Calculated properties

PBEsol on HSE06 geometries gives Cl on O's site next to La on Zr's site in monoclinic ZrO2 (space group P21/c) (charge -1, spin 1/2, on the O site with 3 Zr at a mean 2.09 Å, about C1 symmetry, nucleus: Zr with 7 O at 2.05 to 2.28 Å, 5.57 Å from the atom with the most spin) (remark: hardly checked against measurements for such a metal; much of the isotropic part may be the PAW potential's error; the isotropic part is numerically unsure by about 3 MHz; the orbital term is left out, and may be large; the isotropic part lacks core polarization) an isotropic ⁹¹Zr hyperfine coupling a of -7.23 MHz. hybrid DFT (HSE06) predicts that the Ti-Ga pair (Ti_Hf–Ga_Hf) in ordered Hf0.5Zr0.5O2 (space group Pc) (polar orthorhombic phase, Hf and Zr in alternate (001) planes, charge 0, spin 1/2, about C1 symmetry, nucleus: Zr with 7 O at 2.03 to 2.29 Å, 3.53 Å from the atom with the most spin) (remark: hardly checked against measurements for such a metal; a lower, rearranged state exists; the isotropic part is numerically unsure by about 3 MHz; the isotropic part lacks core polarization) has an isotropic ⁹¹Zr hyperfine coupling a of 5.04 MHz.